* an amorphous solid of 30.0% CaO, 10.0% Al2O3, 60.0% SiO2 by moles: r2SCAN+rVV10 (remark: a learned potential made the glass) glass-limit thermal conductivity at room temperature from Cahill's formula 1.1 W/m·K, high-T Cahill-Watson-Pohl minimum thermal conductivity 1.3 W/m·K, P-wave velocity VP 5.99 km s⁻¹, transverse acoustic velocity 3.38 km s⁻¹
* amorphous Fe68Si20B12: r2SCAN (remark: a learned potential made the glass; some cells are partly ordered) specific heat capacity in the harmonic approximation at 500 K 0.524 J/(g K), specific heat capacity in the harmonic approximation at 600 K 0.533 J/(g K)